Within DFT-PBEsol, the (001) surface plane of yttrium scandium nitride YScN2 in I4_1/amd (11.6 Å slab) is found to have a valence band maximum below the vacuum level of 3.30 eV.
Within r2SCAN+D3(BJ)-ATM, the (001) surface plane of RbSbO2 in C2/c (4.7 Å slab) is found to have a valence band maximum below the vacuum level of 4.54 eV.
Within DFT-r2SCAN, an isolated sheet of Ag2TeI6 in P-31m (1-layer-thick film) is found to have a valence band maximum below the vacuum level of 6.09 eV.
Within TASK, an isolated sheet of arsenic dioxide in Pnma (1-layer-thick film) is found to have a valence band maximum below the vacuum level of 9.17 eV.